Calculated properties

the aqueous oxidation of the Si-H bond of SiH(SiH3)2-H (a cluster model of silicon) by H2O2 with NH3, 3 further explicit waters, etchant at 1 mol/L, its parts already together, an alternative to the lowest path found, one-step oxidation by r2SCAN-D4/SMD//B3LYP-D4 (remark: this method missed its lab check) => Δ‡G at 25 °C (greatest increase from the reactants or any preceding local minimum) 65.2 kJ/mol
the aqueous cleavage of the Si-Ge bond of SiH2(OH)-Ge(SiH3)3 (a cluster model of SiGe) by water, 3 further explicit waters, in pure water, associative path by PBE0-D3(BJ)/SMD//B3LYP-D4 (remark: this method missed its lab check; ωB97M-V's barriers for Ge and SiGe are far above those from measured etch rates) => Δ‡G at 25 °C (greatest increase from the reactants or any preceding local minimum) 55.3 kJ/mol, log10 of the Eyring rate constant per bond (s⁻¹) in pure water at 25 °C 3.1
the aqueous cleavage of the Si-N bond of SiF3-NHSi(OH)3 (a cluster model of silicon nitride) by OH⁻, 3 further explicit waters, etchant at 1 mol/L, an alternative to the lowest path found, associative path by PBE0-D3(BJ)/SMD//B3LYP-D4 (remark: this method missed its lab check; ωB97M-V's Si-N barriers are far below those from measured etch rates) => Δ‡G at 25 °C (greatest increase from the reactants or any preceding local minimum) 57.5 kJ/mol
ring opening of Si(OH)₂O(SiH₂O)₂, a cluster model of strained SiO₂, by HF₂⁻ in aqueous solution at the Si–O bond of Si(OH)₂-O, 3 further explicit waters, etchant at 1 mol/L, associative path by LC-ωPBE-D3(BJ)/SMD//B3LYP-D4 (remark: this method missed its lab check) => Δ‡G at 25 °C (greatest increase from the reactants or any preceding local minimum) 48.9 kJ/mol, log10 of the Eyring rate constant per bond (s⁻¹) at 25 °C and 1 M etchant 4.2
the aqueous cleavage of the Si-C bond of Si(CH2SiH3)F2-CH2SiH3 (a cluster model of SiC or SiCO) by water, 3 further explicit waters, in pure water, direct path with no adduct by PBE0-D3(BJ)/SMD//B3LYP-D4 (remark: this method missed its lab check) => Δ‡G at 25 °C (greatest increase from the reactants or any preceding local minimum) 164.7 kJ/mol, log10 of the Eyring rate constant per bond (s⁻¹) in pure water at 25 °C -16.1
splitting of the silicon–hydrogen bond of Si(GeH₃)₂(SiH₃)–H (a cluster mimicking SiGe) by solvent water, 3 further explicit waters, in pure water, associative path by ωB97M-V/C-PCM//B3LYP-D4 (remark: this method missed its lab check) => Δ‡G at 25 °C (greatest increase from the reactants or any preceding local minimum) 150.9 kJ/mol, log10 of the Eyring rate constant per bond (s⁻¹) in pure water at 25 °C -13.6
the aqueous cleavage of the W-O bond of WO2(OH)-OWO2OH (a cluster model of WO3) by H2SO4, 3 further explicit waters, etchant at 1 mol/L, its parts already together, a path on which the metal first binds the new group by ωB97M-V/C-PCM//B3LYP-D4 (remark: this method missed its lab check; a lower path may exist; the metal has fewer neighbors than in many solids, so may react far more easily than its film; the metal may hold too few waters; ωB97M-V's barriers on metals are below measured ones; forms with a further bridge, which can be much lower, were left out) => Δ‡G at 25 °C (greatest increase from the reactants or any preceding local minimum) 50.6 kJ/mol, log10 of the reaction rate per bond in 1/s from the Eyring equation at 25 °C with the preassociated etchant complex at 1 M 3.9
aqueous etch step in which HF₂⁻ breaks the Si-N bond of SiF₂-NH in silicon nitride modeled as the ring cluster SiF₂NH(SiH₂NH)₂, 3 further explicit waters, etchant at 1 mol/L, associative path by ωB97M-V/C-PCM//B3LYP-D4 (remark: this method missed its lab check; ωB97M-V's Si-N barriers are far below those from measured etch rates) => Δ‡G at 25 °C (greatest increase from the reactants or any preceding local minimum) 62.0 kJ/mol, log10 of the Eyring rate constant per bond (s⁻¹) at 25 °C and 1 M etchant 1.9